Computed values

Task: estimate the r²SCAN+rVV10 on rev-vdW-DF2 geometries result for an ordered monolayer of the thiol C12H26S (R-SH → RS* + ½ H2, R = dodecyl) on bare Au(111) (5.49 molecules per nm², 2 per cell) (remark: this kind of calculation missed its lab check; without the metal adatoms that real thiolates bind; such changes were mostly too negative; without the herringbone reconstruction).
Answer: ΔWF upon coating -1.00 eV

Task: estimate the r²SCAN molecular dynamics result for one impact of a neutral 75 eV Ar atom on clean monoclinic HfO2(-111) surface (incident along the normal, aimed at a point 0.1 Å from the highest Hf atom, on a line that passes 1.69 Å from O at the top and 0.10 Å from Hf 0.9 Å below the top, slab at 0 K, depths below the host's highest atom, negative above it) (remark: the pseudopotentials make the closest collision's repulsion too high; one trajectory, not a mean).
Answer: projectile depth after 20.8 fs -0.31 Å, projectile depth after 27.3 fs -0.97 Å, projectile depth after 32.6 fs -1.61 Å, projectile depth after 37.8 fs -2.26 Å and projectile depth after 43 fs -2.90 Å

Task: estimate the RPA@PBEsol//r²SCAN+rVV10 result for GaMe3 adsorbed on α-cristobalite SiO2(101) with 2.4 OSiMe3 and 2.4 OH per nm² (coverage 0.61 per nm², intact) (remark: not checked against measurements; distant slab atoms move, so it may depend on the cell's size; one of several forms of this termination).
Answer: E_ads (negative for stable adsorption) -0.36 eV

Q: What does RPBE on r²SCAN geometries give for substitutional Al on the Zr site in amorphous Ru50Zr50 (arithmetic mean over sites) (remark: the same calculation in r2SCAN missed its lab check; a learned potential made the glass; only 1 site gave a value; sites were chosen for an easy hop of the host's atom)?
A: The ΔQ relative to Zr self-diffusion (ΔE_m − E_b, vacancy mechanism, E_b > 0 for attraction) is -0.06 eV.

Q: What does harmonic transition-state theory on RPBE//rev-vdW-DF2 give for the dissociation of adsorbed CH3Cl into adsorbed CH3 and Cl on the Al/Rh-terminated RhAl(110) surface?
A: The base-10 logarithm of the forward reaction rate constant in s⁻¹ at 200 °C is 6.0, the base-10 logarithm of the forward reaction rate constant in s⁻¹ at 300 °C is 7.4, the base-10 logarithm of the forward reaction rate constant in s⁻¹ at 400 °C is 8.3, the 300 °C reverse rate constant per site at unit coverages, log10(k/s⁻¹) is 0.5 and the log₁₀ of the surface reaction probability per collision from the gas phase at 300 °C is -8.9.

Q: What does rev-vdW-DF2//r²SCAN+rVV10 give for the reaction [C6H4N3]* + MoO2Cl2 → Cl* + [C6H4N3]MoO2Cl* at a full inhibitor layer of benzotriazole (bound by benzotriazole → C6H4N3* + ½ H2; 5.0 per nm²), less one molecule per cell, on TiN(100) (clean surface) (1.78 nm² surface unit cell) (remark: not checked against measurements; an unconfirmed saddle; its electronic state is in doubt)?
A: The reaction barrier from the adsorbed state is 1.77 eV.

Task: estimate the r²SCAN+rVV10 result for the removal of one surface atom as SnF4(g) on SnO2(110) (rutile, fluorinated, 4.7 terminal + 4.7 bridging F per nm²) after 1:2 replacement of O by F at 4.7 O sites per nm² (surface unit cell of 1.29 nm²) (remark: not checked against measurements; a rebuilt layer, which a real surface needn't reach; an upper bound; sensitive to the slab's thickness).
Answer: removal energy at the easiest site found, with any ligands taken from the surface 1.77 eV

Task: estimate the r²SCAN+rVV10 result for wurtzite GaN co-doped with Mg (8.33% of cation sites) and Si (8.33% of cation sites) (fully relaxed, single Ga40Mg4Si4N48 SQS).
Answer: mass per unit volume 5.658 g/cm^3, effective polar phonon frequency (⊥ c) 556 cm⁻¹ and c-axis effective polar phonon wavenumber 532 cm⁻¹

Q: What does r²SCAN+rVV10 give for an isolated Cu adatom on Cu(111) with in-surface Ni at a concentration of 1/4 ML (remark: not checked against measurements; the added element's arrangement is assumed)?
A: The lowest hopping diffusion barrier is 0.198 eV.

Q: What does PBEsol on r²SCAN geometries give for interstitially incorporated Co in amorphous CaMgSi2O6 (charge +1, Fermi level at the gap centre, ⟨lowest-energy site⟩ averaged over the simulation cells) (remark: not checked against measurements; a learned potential made the glass; the glass settled further in some cells)?
A: The insertion energy relative to bulk Co is 2.39 eV and the solution energy with a gas-phase Co atom as reference is -3.43 eV.

Q: What does HSE06 ΔSCF on r²SCAN geometries give for the amorphous phase of In-Ga-Zn-O with 2:2:1 cation stoichiometry (defect-free) (remark: such values missed their lab check; a learned potential made the glass)?
A: The change in the mean binding-energy difference O 1s less In 3d (relative to crystalline In2O3, highest of 8 quenched samples) is 0.10 eV, the sample-to-sample variation (1σ) of the shift in the average O 1s minus In 3d binding-energy separation for 8 quenched samples is 0.04 eV, the change in the mean binding-energy difference O 1s less Zn 2p (relative to crystalline ZnO, mean over 8 quenched samples) is -0.27 eV, the change in the mean binding-energy difference O 1s less Zn 2p (relative to crystalline ZnO, lowest of 8 quenched samples) is -0.42 eV, the change in the mean binding-energy difference O 1s less Zn 2p (relative to crystalline ZnO, highest of 8 quenched samples) is -0.16 eV and the sample-to-sample variation (1σ) of the shift in the average O 1s minus Zn 2p binding-energy separation for 8 quenched samples is 0.1 eV.

Task: estimate the transition-state theory on ωB97M-V//r²SCAN+rVV10 (no better than guessing on published processes) result for the initial uptake of SiH3(NSi2H6) with no inhibitor on Si(100)-(2×1), with one H on each dimer atom versus methylated amorphous SiO2 (a model of SiOCH), with 2.8 Si-CH3 and 1.4 OH per nm² (precursor pressure of 10 Pa) (remark: r2SCAN+rVV10 missed its lab check on sticking probabilities; first steps on ideal surfaces, not a film's selectivity; one patch of a glass that a learned potential made; the slab may have a lower form; this approach missed its lab check on selectivity).
Answer: log10 of the uptake rate on hydrogen-terminated silicon relative to SiOCH at 150 °C -9.6, log10 of the uptake rate on hydrogen-terminated silicon relative to SiOCH at 250 °C -7.9 and log10 of the uptake rate on hydrogen-terminated silicon relative to SiOCH at 350 °C -6.7

Task: estimate the scalar-relativistic r²SCAN result for a pair of neutral Cu and Sb atoms in vacuum (unrestricted formalism, lowest electronic state obtained).
Answer: mean-square total spin ⟨S²⟩ at a distance of 0.3 Å 2.02, mean-square total spin ⟨S²⟩ at a distance of 0.35 Å 1.00, mean-square total spin ⟨S²⟩ at a distance of 0.4 Å 2.00, mean-square total spin ⟨S²⟩ at a distance of 0.45 Å 0.00, mean-square total spin ⟨S²⟩ at a distance of 0.5 Å 0.00 and mean-square total spin ⟨S²⟩ at a distance of 0.6 Å 0.00

Q: What does HSE06 on r²SCAN geometries give for an O atom (bonded to 2 In and 1 Zn; 3.73 Å from the defect) at interstitial H (charge +1; as a hydroxyl; nearest metals Zn at 2.4 Å, Zn at 2.6 Å, In at 2.7 Å, Ga at 3.0 Å and In at 3.0 Å) in amorphous InGaZnO4 generated with a cooling rate of 270 K/ps (remark: such values missed their lab check; a learned potential made the glass; includes a lasting rearrangement of the glass)?
A: The ¹⁷O C_Q is 3.85 MHz.

Task: estimate the r²SCAN+rVV10//rev-vdW-DF2 result for CH3CH2CH3 on Si-terminated C54-TiSi2(111) (remark: the same calculation in rev-vdW-DF2 missed its lab check).
Answer: adsorption energy (negative values indicate binding) -0.29 eV and E_form using CH4 gas and H2 gas as references 1.21 eV

Task: estimate the r²SCAN on HSE06 geometries result for a substitutional Fe impurity at the Si site in β-silicon nitride (P6_3/m, hexagonal) (charge -1, spin 5/2, about Cs symmetry, nucleus: Si with 4 N at 1.68 to 1.74 Å, 3.07 Å from the atom with the most spin) (remark: the isotropic part lacks core polarization).
Answer: ²⁹Si Fermi contact term -1.43 MHz and anisotropic ²⁹Si hyperfine constant b (A∥ = a + 2b) -0.49 MHz